First-principles data

Cu2Fe2S3Te (C2)
functional: PBEsol
cell volume per atom: 18 Å3/atom

NdMg7 (Pmmn)
functional: PBE
cell volume per atom: 25 Å3/atom

AlCu3ScTi (R3m)
functional: r2SCAN
cell volume per atom: 15 Å3/atom

CoGa8Ta (Pm-3m)
functional: r2SCAN
cell volume per atom: 19 Å3/atom